Within r2SCAN+rVV10, the reaction AsH3(g) → AsH2* + H* (dissociative adsorption) at the two atoms of one dimer (bare Si and bare Si) on clean Si0.25Ge0.75(001)-2×1 (2.51 nm² cell) (remark: not checked against measurements; one random arrangement of the alloy) is found to have an adsorption energy before reaction (negative if bound) of -1.00 eV and a reaction energy (from the separated reactants to the product) of -2.46 eV.